According to PET-OMat-S (machine-learned potential), Li substituting for Al in B2 PdAl (Pm-3m) (1 in 16) has a substitution energy E_sub of 0.02 eV.